Calculated properties

Sr₂Fe₂O₅ (Fmmm); r2SCAN+U; largest local moment 3.87 Bohr magnetons; magnetization 0.00 T; E(lowest non-FM order) − E(FM) -185 meV per magnetic atom [experimental value: Sr2Fe2O5 (Pnma): ordered moment 4.5 μB (for Fe, 77 K)]
Er₂Zn(SeO₄)₂(TeO₃)₂ (P-1); r2SCAN+U; incompressibility 44 GPa
NiO (Fm-3m); r2SCAN+U; incompressibility 213 GPa [experimental value: bulk modulus 205 GPa]
Sr₅Cu₂O₈ (I4/mmm); r2SCAN+DMFT at 600 K, paramagnetic; instantaneous on-site magnetic moment m_inst (DMFT) 0.787 Bohr magnetons; long-time μ_loc (DMFT) 0.01 Bohr magnetons; gap in the paramagnetic DMFT spectral function 1.9 eV